Zr3NiAgCuAl3 (space group P-6, hexagonal)
functional: GGA-PBEsol
stiffness matrix element C33: 176.1 GPa
stiffness matrix element C44: 101.4 GPa
polycrystalline Poisson's ratio ν (Hill average): 0.289
longitudinal sound speed in the polycrystalline material: 5.855 km/s
S-wave velocity of the polycrystalline material: 3.190 km/s
Debye temperature from elastic constants: 414.6 K

ordered Sr0.5Ca0.5N2 (space group C2, monoclinic), uniaxial [010] strain of -1%
functional: r²SCAN
largest Ca–ligand distance in the first coordination shell: 2.764 Å
strain averaged over the two transverse directions: 0.351 %

full-Heusler Co2FeIn
functional: GGA-PBEsol
net spin moment: 1.27 Bohr magnetons per atom

BaMgCu2P2 (space group P-3m1, trigonal)
functional: optB86b-vdW
computed band gap: 0.00 eV

ordered Ta0.5Nb0.5C (space group R3m, rhombohedral)
functional: SevenNet-0 (machine-learned potential)
stiffness matrix element C44: 116.4 GPa
polycrystalline Poisson's ratio ν (Hill average): 0.312
longitudinal sound speed in the polycrystalline material: 6.486 km/s
S-wave velocity of the polycrystalline material: 3.389 km/s
Debye temperature from elastic constants: 498.2 K

ordered Sc0.25In0.25Al0.5N (space group C2/m, monoclinic), under biaxial strain of +1.6% in the (100) plane
functional: GW (G0W0@r2SCAN)
computed band gap: 3.24 eV

HfTiMoPt (space group I4/mmm, tetragonal)
functional: r²SCAN
DOS within ~0.4 eV of E_F: 0.636 states/eV per atom
highest zone-center phonon frequency of the computed cell: 274.0 cm^-1
mixing enthalpy with respect to P4/mmm Hf2MoPt and P4/mmm Ti2MoPt: 27.83 meV/atom

Mg6La4AgAu (space group Fmm2)
functional: GGA-PBEsol
B_0: 42 GPa

Sr2FeO3 (space group Immm, orthorhombic)
functional: r2SCAN-L
V/N: 14.7 A^3/atom

4H-Au (space group P63/mmc), started as P63/mmc
functional: HSE
remark: doubtful
average Fermi velocity: 14.72 10⁵ m/s

NiAu8 (space group I4/mmm, tetragonal)
functional: HSE
B_0: 150 GPa

ordered ZnSe0.125Te0.875 (space group P-42m, tetragonal)
functional: GGA-PBEsol
enthalpy of formation: -0.43 eV per atom